{"formula": "the gas-phase protolysis Ir(CH3O)2F4 + CH3OH → Ir(CH3O)3F3 + HF", "xc": "ωB97X-D3(BJ)", "Ir–F bond distance (reacting bond, first reactant) [Å]": 1.87, "Mayer bond order of the reacting Ir-F bond in the first reactant": 0.83, "atomic charge of Ir in the first reactant from Hirshfeld population analysis [e]": 0.71, "reacting H-O bond distance in reactant 2 [Å]": 0.96, "H–O Mayer bond order in the second reactant (reacting bond)": 0.98}
{"formula": "pre-reaction complex of the gas-phase ligand exchange IrHF5 + BH3 → IrH2F4 + BH2F", "case": "quartet state", "xc": "ωB97X-D3(BJ)", "iridium–fluorine distance for the bond that the reaction cleaves [Å]": 2.03, "MBO of the Ir–F bond that breaks in the reaction": 0.41, "boron–hydrogen distance for the bond that the reaction cleaves [Å]": 1.53, "MBO of the B–H bond that breaks in the reaction": 0.50, "r(Ir–H) for the bond made in the reaction [Å]": 2.61, "Mayer bond order for the iridium–hydrogen bond established in the course of the reaction": 0.00}
{"formula": "product complex for the gas-phase protonolysis reaction IrF6 + PH3 → Ir(PH2)F5 + HF", "case": "quartet state", "xc": "ωB97X-D3(BJ)", "iridium–fluorine distance for the bond that the reaction cleaves [Å]": 3.48, "MBO of the Ir–F bond that breaks in the reaction": 0.03, "hydrogen–phosphorus distance for the bond that the reaction cleaves [Å]": 2.82, "MBO of the H–P bond that breaks in the reaction": 0.00, "r(Ir–P) for the bond made in the reaction [Å]": 2.36, "Mayer bond order for the iridium–phosphorus bond established in the course of the reaction": 0.83}